Calculated properties

We ran phonons alone in PBEsol, at 300 K on Na5Ca2LaN2 (R-3m) and found that its electron λ_mfp(300 K) is 21.6 nm.